DFT results

[r2SCAN+rVV10] N on S's site in free-standing monolayer WSSe (Janus 2H) (remark: not checked against measurements): E_form (neutral) relative to the isolated N2 molecule and α-S = 1.75 eV
[r2SCAN+rVV10] Ti-for-S substitution in a freestanding 1T-phase SnS2 monolayer (remark: the same atoms are lower as another defect; not checked against measurements): formation energy when neutral (from hcp Ti and α-S) = 1.95 eV
[HSE] double Cl substitution at adjacent upper and lower S sites of an isolated 2H-MoS2 monolayer (remark: a lower bound, as the guest's own compounds aren't counted; not checked against measurements): E^f(q = 0) at the Mo-rich limit, Cl chemical potential set by gaseous Cl2 = -0.55 eV, E^f(q = 0) at the S-rich limit, Cl chemical potential set by gaseous Cl2 = 2.37 eV
[HSE] H-for-Se substitution in a freestanding 1T-phase HfSe2 monolayer (remark: depends on the cell's size; a lower bound, as the guest's own compounds aren't counted; not checked against measurements): E^f(q = 0) at the Hf-rich limit, H chemical potential set by gaseous H2 = 0.26 eV, E^f(q = 0) at the Se-rich limit, H chemical potential set by gaseous H2 = 2.59 eV
[r2SCAN+rVV10] Co adatom on free-standing monolayer black phosphorus (remark: the same atoms are lower as another defect; not checked against measurements): E_f^0 referenced to hcp cobalt = 1.67 eV
[rev-vdW-DF2] O_Se in free-standing monolayer 2H-WSe2 under 2% biaxial compressive strain (remark: not checked against measurements): E_f(q = 0), O2 gas and solid Se references = -2.16 eV
[r2SCAN+rVV10] Cl on an outer site of N in free-standing monolayer MoSi2N4 (remark: not checked against measurements): formation energy when neutral (from Cl2 gas and N2 gas) = 3.69 eV
[HSE] substitutional N at the S site in a freestanding 2H-WS2 monolayer under a tensile biaxial strain of 4% (remark: a lower bound, as the guest's own compounds aren't counted; not checked against measurements): E^f(q = 0) at the W-rich limit, N chemical potential set by gaseous N2 = 1.02 eV, E^f(q = 0) at the S-rich limit, N chemical potential set by gaseous N2 = 2.31 eV
[HSE] freestanding monolayer h-BN with Al substituted at the B site (remark: depends on the cell's size; a lower bound, as the guest's own compounds aren't counted; not checked against measurements): ΔEf, neutral charge state, B-rich, Al supplied by fcc Al = 2.73 eV, ΔEf, neutral charge state, N-rich, Al supplied by fcc Al = 0.06 eV
[HSE] Mo-for-Zr substitution in a freestanding 1T-phase ZrS2 monolayer (remark: not checked against measurements): formation energy when neutral (from bcc Mo and hcp Zr) = 4.03 eV
[r2SCAN+rVV10] In_Ge point defect in unsupported puckered 2D GeSe (remark: a lower bound, as the guest's own compounds aren't counted; not checked against measurements): neutral defect formation energy under Ge-rich conditions, with μ_In referenced to solid In = -0.12 eV, neutral defect formation energy under Se-rich conditions, with μ_In referenced to solid In = -0.29 eV
[HSE] Pd_ad on free-standing ML InSe (remark: a hybrid suits the metal reservoir poorly; not checked against measurements): E_form (neutral, fcc Pd reference) = 0.76 eV
[r2SCAN+rVV10] Ti_Mo-V_Se defect pair in a free-standing 2H-MoSe2 monolayer (remark: not checked against measurements): formation energy when neutral (from hcp Ti, bcc Mo and solid Se) = 2.10 eV
[HSE] free-standing 2H-MoTe2 monolayer with In at the Mo site (remark: a lower bound, as the guest's own compounds aren't counted; not checked against measurements): neutral defect formation energy under Mo-rich conditions, with μ_In referenced to solid In = 3.18 eV, neutral defect formation energy under Te-rich conditions, with μ_In referenced to solid In = 2.18 eV
[rev-vdW-DF2] interstitial Ga inside the layer in free-standing monolayer GaTe (remark: the same atoms are lower as another defect; not checked against measurements): charge-neutral formation energy relative to the elemental solid of Ga = 1.70 eV, energy of formation when neutral, gallium-rich environment = 1.70 eV, energy of formation when neutral, tellurium-rich environment = 2.28 eV
[r2SCAN+rVV10] an adatom of Ti on free-standing monolayer SnS (puckered) (remark: the same atoms are lower as another defect; depends on the cell's size; not checked against measurements): E_f^0 referenced to hcp titanium = 2.08 eV